Compound	Case	Theory	Remark	Result
α-cristobalite SiO$_{2}$(101) with a surface F concentration of 4.9 × 10¹⁴ atoms/cm²	etch step (*O)3SiF + CF2(g) → (*O)2SiF-CF2-*O (CF2 inserting into the Si-O back bond), 1.63 nm² supercell	r²SCAN+rVV10	-	out-of-plane dipole change per cell with the reaction products still adsorbed (relative to the surface before reaction, positive outwards) -0.07 e Å
Si(111), with one H on each top Si atom	etch step (*Si)GeHCl2 + HF(g) → *SiH + GeHCl2F(g) (HF breaking the last Ge-Si back bond), 1.15 nm² cell	r²SCAN+rVV10	-	out-of-plane dipole change per cell at the transition state (relative to the surface before reaction, positive outwards) -0.11 e Å; Hirshfeld charge at the saddle point on the Si atom taking part in the reaction 0.01 e; Hirshfeld charge at the saddle point on the Ge atom taking part in the reaction 0.38 e; Hirshfeld charge at the saddle point on the F atom taking part in the reaction -0.19 e; Hirshfeld charge at the saddle point on the H atom taking part in the reaction 0.02 e; outward surface dipole change per cell from before to after the step, with any gas-phase product removed 0.31 e Å
(2×1) Si$_{0.5}$Ge$_{0.5}$(100) with one hydrogen atom chemisorbed on each atom of the surface dimers	etch step (*Ge)Si(OH)3 + H2O(g) → *GeH + Si(OH)4(g) (H2O breaking the last Si-Ge back bond; once the site has reacted with 2 H2O), Si center with bond distances of 1.63, 1.64 and 1.64 Å to O and 2.39 Å to Ge before reaction, 2.39 Å bond cleaved, 1.22 nm² simulation cell	r²SCAN+rVV10	one random arrangement of the alloy	out-of-plane dipole change per cell at the transition state (relative to the surface before reaction, positive outwards) 0.22 e Å; Hirshfeld charge at the saddle point on the Ge atom taking part in the reaction -0.04 e; Hirshfeld charge at the saddle point on the Si atom taking part in the reaction 0.48 e; Hirshfeld charge at the saddle point on the O atom taking part in the reaction -0.13 e; Hirshfeld charge at the saddle point on the H atom taking part in the reaction 0.13 e
amorphous Si3N4 with 4.3 F and 4.3 NH per nm²	etch step (*N)3SiF + CHF3(g) → (*N)2SiF2 + *N(CHF2) (CHF3 breaking the Si-N back bond), at the Si that starts bonded to F at 1.58, N at 1.73, N at 1.77 and N at 1.80 Å, whose 1.73 Å bond breaks, 1.16 nm² cell	r²SCAN+rVV10	its edge-sharing tetrahedra may be unusually reactive; one patch of a glass that a learned potential made; one site of one small amorphous model; the surface is metastable, as it has a lower form	out-of-plane dipole change per cell with the reaction products still adsorbed (relative to the surface before reaction, positive outwards) -0.23 e Å
(10$\bar{1}$0) face of GaN with no preadsorbed species	etch step *NH + HF(g) → F (on 1 Ga) + *NH-H (HF splitting its H-F bond; once the site has reacted with 1 HF), 0.99 nm² supercell	r²SCAN+rVV10	-	out-of-plane dipole change per cell with the reaction products still adsorbed (relative to the surface before reaction, positive outwards) -0.20 e Å
hydrogen-passivated Ge(100)-2×1 surface with one hydrogen atom on each dimer atom	etch step (*Ge)2(*GeH)GeF + HCl(g) → (*Ge)(*GeH)GeClF + *GeH (HCl breaking the Ge-Ge back bond), 1.28 nm² supercell	r²SCAN+rVV10	-	out-of-plane dipole change per cell at the transition state (relative to the surface before reaction, positive outwards) -0.21 e Å; Hirshfeld charge at the saddle point on the Cl atom taking part in the reaction -0.24 e; Hirshfeld charge at the saddle point on the H atom taking part in the reaction -0.04 e; out-of-plane dipole change per cell with the reaction products still adsorbed (relative to the surface before reaction, positive outwards) -0.14 e Å
Si(110) with hydrogen termination	neutral Sn atom on Si's site, 1.25 nm² surface cell	r²SCAN+rVV10	-	change in the cell's outward dipole (with Sn in the top atomic layer, from the slab with Sn in the sixth atomic layer) 0.00 e Å; change in the cell's outward dipole (with Sn in the second atomic layer, from the slab with Sn in the sixth atomic layer) 0.02 e Å; change in the cell's outward dipole (with Sn in the third atomic layer, from the slab with Sn in the sixth atomic layer) 0.00 e Å; change in the cell's outward dipole (with Sn in the fourth atomic layer, from the slab with Sn in the sixth atomic layer) 0.00 e Å
4H-SiC(0001) passivated with hydrogen except at the sites involved	reaction Br* + H* → HBr(g) (recombinative desorption) at two neighbouring top atoms (Si-Br and Si-H), 0.98 nm² surface cell	r²SCAN+rVV10	-	Δμ$_{z}$ per cell (z outward, surface after the step minus surface before, any gaseous product removed) 0.05 e Å